Computed values

Formula & Symmetry & Theory & Remark & net magnetization [μ_B/atom] \\
\hline
Pt2TeSe & R3m & r²SCAN+rVV10 & - & 0.00 \\
PaWBeB & P212121 & DFT-PBEsol & - & 0.00 \\
chalcopyrite copper gallium telluride & I-42d & DFT (r2SCAN) & - & 0.00 \\
Li3Ag2H3 & I4/mmm & vdW-DF3-opt2 & - & 0.00 \\
Mg5Hg4Sb & P4/mmm & DFT-PBEsol & - & 0.00 \\
Na3MoF6 & P21/c & r²SCAN+U & the magnetic order is undecided & 0.30 \\
CrFeP4 & P2/m & DFT (r2SCAN) & - & 0.00 \\
LiPtH2 & P4/mmm & DFT (r2SCAN) & - & 0.00 \\
S phase (MgCuAl2) & - & DFT-PBEsol & - & 0.00 \\
CsAgTe & P213 & r²SCAN+rVV10 & - & 0.00 \\
NaLi4ReO6 & C2 & DFT (r2SCAN) & - & 0.00 \\
Na13Ca3C2P2 & P4/mmm & DFT (r2SCAN) & - & 0.00 \\
YAgMgS3 & P3m1 & DFT-PBEsol & - & 0.00 \\
BaCo4Si2P10 & C2/m & DFT (r2SCAN) & - & 0.00 \\
CaMn2P2 & P-3m1 & HSE06+D3 & - & 0.00 \\
Cu2InCrS4 & Pm & DFT (r2SCAN) & - & 0.00 \\
Cs3CaF5 & Immm & DFT (r2SCAN) & - & 0.00 \\
K4SCl2 & R-3m & r²SCAN+rVV10 & - & 0.00 \\
BaAu3Ga & P4/nmm & DFT (r2SCAN) & - & 0.00 \\
AcI & P63/mmc & r²SCAN+rVV10 & - & 0.00 \\
Na2LiAuTe2 & P-6m2 & r²SCAN+rVV10 & - & 0.00 \\
TiSnO3Te & R-3 & DFT (r2SCAN) & - & 0.00 \\
CdBrF & Pnma & DFT (r2SCAN) & - & 0.00 \\
KAsH2 & P21/m & DFT (r2SCAN) & - & 0.00 \\